Computed values

1. Ca2SrTe3 [P-3m1]: mBJ harmonic average of the effective mass of holes over crystal directions 0.411 m0
2. Ca2NbO6Sc [Fm-3m]: DFT (LDA) (remark: doubtful: it includes the strain energy of another functional's geometry) formation energy per atom -3.33 eV per atom
3. CuS3Si [C2/m]: rVV10 lowest zone-center optical phonon frequency (negative if imaginary) 50.47 cm^-1
4. AsB4P2Sb [Amm2]: GFN1-xTB (tight binding) compression modulus 146 GPa
5. AuPO4 [C2/c]: r²SCAN+D3(BJ)-ATM mean clamped-ion dielectric constant 3.926, directionally averaged long-wavelength refractive index 1.982
6. wolframite indium tantalate [P2/c], +1% biaxial strain in the (001) plane, other dimensions held: DFT-PBEsol lowest zone-center optical phonon frequency (negative if imaginary) 102.1 cm^-1
7. IrNiSi [P4_2/mmc]: DFT-PBEsol formation energy per atom -0.52 eV per atom
8. ordered Sr0.5Ca0.5CO3 [R-3]: DFT-PBEsol mean clamped-ion dielectric constant 2.739, directionally averaged long-wavelength refractive index 1.655, Δn (n_e − n_o) -0.185